RPBE//rev-vdW-DF2 gives cyclo-CCCCH(O)CH_ads at the Ru(10-15) surface (remark: the same calculation in rev-vdW-DF2 missed its lab check) a formation energy (against H2O(g), CH4(g) and H2(g)) of 7.97 eV. RPBE//rev-vdW-DF2 predicts that BHF adsorbed on the Mo(110) surface (remark: the same calculation in rev-vdW-DF2 missed its lab check) has a formation energy (against BH3(g), HF(g) and H2(g)) of -2.59 eV. DD-PBE0 predicts that F at an interstitial site in a-InGaZnO4 (fluoride site at q = -1, bond lengths F–Zn 2.16 Å and F–In 2.24 Å, EF at the CBM, referenced to ½F2) (remark: a learned potential made the glass; not checked against measurements; one site in one model) has a formation energy (charge -1) of -3.54 eV.